Computed values

rhombohedral ScZnAlO4 (space group R3m)
functional: PBEsol
volume: 11.3 Å³/atom

Fe2Co3Pt (space group Cmmm), -2% biaxial strain in the (001) plane
functional: PBE
volume: 12.2 Å³/atom